Calculated properties

Q: What does DFT-r2SCAN give for the (111) surface of Mg3Ni20B6 (space group Fm-3m)?
A: The adsorption energy of C by r2SCAN is 1.95 eV, the adsorption energy of O by r2SCAN is -0.66 eV and the adsorption energy of C less that of O by r2SCAN is 2.61 eV.

Q: What does DFT-r2SCAN give for the (110) surface of Ir2Be2Zn (space group I4/mmm)?
A: The adsorption energy of C by r2SCAN is 1.73 eV.

Q: What does DFT-r2SCAN give for Mo3Si4 (space group I4/mmm) (remark: +1.67 eV on another face)?
A: The adsorption energy of C by r2SCAN is 2.15 eV.

Q: What does DFT-r2SCAN give for the (010) surface plane of Al2Be7Pd9 (space group No. 65)?
A: The adsorption energy of C by r2SCAN is 4.35 eV, the adsorption energy of CH3 by r2SCAN is 0.72 eV and the adsorption energy of C less that of CH3 by r2SCAN is 3.62 eV.

Q: What does DFT-r2SCAN give for the (001) surface plane of Cu4Co3 (space group No. 139) (slab: large)?
A: The adsorption energy of C by r2SCAN is 2.36 eV, the adsorption energy of O by r2SCAN is 0.21 eV and the adsorption energy of C less that of O by r2SCAN is 2.16 eV.

Task: estimate the DFT-r2SCAN result for the (22-1) surface of MnNi2 (space group C2/m) (slab: large).
Answer: adsorption energy of C by r2SCAN 1.96 eV, adsorption energy of O by r2SCAN -0.86 eV and adsorption energy of C less that of O by r2SCAN 2.82 eV

Task: estimate the DFT-r2SCAN result for the (0001) surface of Co8Ga7Ge5 (space group P3m1).
Answer: adsorption energy of C by r2SCAN 3.20 eV, adsorption energy of CH3 by r2SCAN 0.50 eV and adsorption energy of C less that of CH3 by r2SCAN 2.70 eV

Task: estimate the DFT-r2SCAN result for the (110) surface plane of MoSi (space group No. 129) (slab: large).
Answer: adsorption energy of C by r2SCAN 1.81 eV, adsorption energy of O by r2SCAN -0.89 eV and adsorption energy of C less that of O by r2SCAN 2.70 eV

Q: What does DFT-r2SCAN give for the (10-11) surface plane of ordered PdIn0.75Ga0.25 (space group No. 144) (slab: large)?
A: The adsorption energy of C by r2SCAN is 3.90 eV, the adsorption energy of CH3 by r2SCAN is 0.77 eV and the adsorption energy of C less that of CH3 by r2SCAN is 3.13 eV.

Q: What does DFT-r2SCAN give for In3ZnPd4 (space group No. 123) (remark: +3.65 eV on another face)?
A: The adsorption energy of C by r2SCAN is 3.95 eV.

Task: estimate the DFT-r2SCAN result for the (001) surface plane of AlZn2Ru15 (space group No. 12) (slab: large).
Answer: adsorption energy of C by r2SCAN 3.95 eV, adsorption energy of O by r2SCAN -0.55 eV and adsorption energy of C less that of O by r2SCAN 4.50 eV

Q: What does DFT-r2SCAN give for the (010) surface plane of ordered RbIrPtGe0.75Si0.25As (space group No. 5) (slab: large)?
A: The adsorption energy of C by r2SCAN is 4.11 eV.

Q: What does DFT-r2SCAN give for the (010) surface plane of Ga2CuMg (space group No. 63) (slab: large)?
A: The adsorption energy of C by r2SCAN is 2.73 eV, the adsorption energy of CO by r2SCAN is -0.61 eV and the adsorption energy of C less that of CO by r2SCAN is 3.33 eV.

Task: estimate the DFT-r2SCAN result for the (110) surface plane of Ru8TiSi7 (space group No. 221) (slab: large).
Answer: adsorption energy of C by r2SCAN 2.10 eV, adsorption energy of O by r2SCAN -0.98 eV and adsorption energy of C less that of O by r2SCAN 3.08 eV

Task: estimate the DFT-r2SCAN result for the (0001) surface plane of Ni25Pr4 (space group No. 166).
Answer: adsorption energy of C by r2SCAN 1.99 eV, adsorption energy of O by r2SCAN -0.14 eV and adsorption energy of C less that of O by r2SCAN 2.13 eV

Q: What does DFT-r2SCAN give for the (001) surface plane of ZnCo4Mg3Ge3Sb (space group No. 129) (slab: large)?
A: The adsorption energy of C by r2SCAN is 4.67 eV, the adsorption energy of CH3 by r2SCAN is 0.79 eV and the adsorption energy of C less that of CH3 by r2SCAN is 3.89 eV.